Computed values

| Compound | Space group | System | Theory | Result |
|---|---|---|---|---|
| GaAl2N2P | P3m1, trigonal | - | MS2 | DOS near EF (about ±0.4 eV) 0.042 states/eV per atom |
| AgNiO2 | - | film with its surfaces parallel to the (001) planes, about 7 Å thick (on the ordered crystal's own axes), with Au for the outermost Ag | HSE | work function Φ 5.6 eV |